DFT results

Crystal & Symmetry & System & Functional & Remark & Enthalpy of formation [eV per atom] & lab value \\
\hline
orthorhombic CsKBi$_{3}$ & Fmmm & - & MS-PBEl & doubtful: it includes the strain energy of another functional's geometry & -0.28 & - \\
rhombohedral Sc$_{4}$PtNi$_{2}$Ga & R-3m & - & vdW-DF2 & - & -0.75 & - \\
tetragonal V$_{2}$RhCo & P4/mmm & - & PET-OMat-S (machine-learned potential) & - & -0.23 & - \\
orthorhombic BiAsTe & Pnma & - & TPSS & doubtful: it includes the strain energy of another functional's geometry & -0.06 & - \\
GdYO4 & Cm & - & r2SCAN & - & -3.23 & - \\
Hg2SeS & P-4m2 & - & r2SCAN & doubtful & -0.21 & - \\
tetragonal Pb$_{2}$HfTiO$_{6}$ & P4/mmm & - & SevenNet-0+D3(BJ) (machine-learned potential) & - & -2.50 & - \\
orthorhombic Mg$_{3}$In$_{2}$Ga$_{3}$ & Immm & - & rSCAN & doubtful: it includes the strain energy of another functional's geometry & -0.07 & - \\
triclinic AgAuGa$_{2}$Te$_{8}$ & P-1 & - & r²SCAN+SOC & doubtful: it includes the strain energy of another functional's geometry & -0.08 & - \\
LiO & F-43m & - & LDA & - & -0.85 & Li2O2 (P63/mmc): formation enthalpy -634.3 kJ/mol, or -1.644 eV/atom (298.15 K) \\
monoclinic AlIn$_{3}$Se$_{4}$ & Cm & P1 chemical order, 0% hetero-pairs & rev-vdW-DF2 & - & -0.54 & - \\
tetragonal Mn$_{2}$NiIn$_{3}$ & P4/mmm & - & MACE-MPA-0 (machine-learned potential) & - & 0.09 & - \\